Computed values

| Compound | Symmetry | Case | Functional | Mean distance to the nearest neighbour [Å] | Distance between the film's outermost nuclei [Å] | Shortest distance between two atoms [Å] |
|---|---|---|---|---|---|---|
| (11-20)-oriented ScTe surface | P6_3/mmc, no. 194 | 4.1 Å film | r2SCAN meta-GGA | 2.858 | 2.840 | 2.858 |
| (100)-oriented MgGa2Al2 surface | I4/mmm, no. 139 | 8.2 Å film | r2SCAN meta-GGA | 2.613 | 6.579 | 2.439 |
| (100)-oriented CaNi4Sb2 surface | P4_2/mnm, no. 136 | 11.3 Å film | r2SCAN meta-GGA | 2.503 | 11.34 | 2.297 |
| (001)-oriented La2PdAl2 surface | C2/m, no. 12 | 9.2 Å film | r2SCAN meta-GGA | 2.762 | 7.709 | 2.547 |